DFT results

MnGaGe (space group I4/mmm, no. 139); r2SCAN; wavelength of the dip in R(λ) 480 nm; reflectivity at the bottom of the spectral dip 45 %
Co2RhAl8 (space group Immm); r2SCAN; density of electronic states at εF 0.21 per eV per atom
Ba2CaYSe4 (space group P2/m, no. 10); r²SCAN+rVV10; formation enthalpy -2.27 eV/atom
Ti3SnB (space group Pm-3m, no. 221); r2SCAN; density of electronic states at εF 0.64 per eV per atom
C (space group Immm); r2SCAN; r²SCAN energy gap without spin-orbit interaction 0.91 eV [expt.: C (diamond, Fd-3m): band gap 5.5 eV (300 K)]
RbNa2CeBr6 (space group R3); r²SCAN+U; magnetic moment 0.10 Bohr magnetons per atom
Sc4Cu2Ga5 (space group P2/m, no. 10); r2SCAN; spectral width of the indefinite-permittivity range 0.00 eV; average interband dielectric loss factor ε″ over the 800–2500 nm band 37
Mg2PtBi (space group P4/mmm, no. 123); r2SCAN; ratio of absorption cross-section to particle volume for a small sphere suspended in water at wavelengths of 400 to 700 nm 22 μm²/μm³; ratio of absorption cross-section to particle volume for a small sphere suspended in water at wavelengths of 700 to 1350 nm 2.3 μm²/μm³
Nb3GeC2 (space group P63/mmc, no. 194); r2SCAN; Ge-site Vzz -17.3 ×10²¹ V/m²; asymmetry parameter of the electric field gradient at Ge 0.00; Ge NQCC (absolute value) 82.0 MHz; highest-frequency Ge NQR line 13.7 MHz; C-site Vzz -0.03 ×10²¹ V/m²
CoNi2Ir (space group P2/m, no. 10); r2SCAN; shear elastic modulus 121 GPa; modulus of elasticity in tension 312 GPa; Poisson ratio (ν) 0.29; ρ_calc 13 g/cc; B 245 GPa; universal anisotropy index A^U 0.74
AgBi2Cl8 (space group P-1, no. 2); r²SCAN+rVV10; pressure derivative of the band gap -62.1 meV/GPa; computed bandgap volume deformation potential αV 0.60 eV; computed volume deformation potential of the minimum direct band gap 0.54 eV; logarithmic volume derivative of the magnetic moment 0.77; B 9.6 GPa
SrCe2PuAs4 (space group P2/m, no. 10); r²SCAN+rVV10; formation enthalpy -1.53 eV/atom